First-principles data

Formula	Symmetry	Method	Remark	Result
MgCdZn2Se4	Pmm2, orthorhombic	DFT (LDA)	doubtful: it includes the strain energy of another functional's geometry	formation enthalpy -0.75 eV atom⁻¹
SrNiCuSi	P63mc, hexagonal	TPSS	-	electronic density of states near the Fermi level (within about 0.4 eV) 0.475 states/eV per atom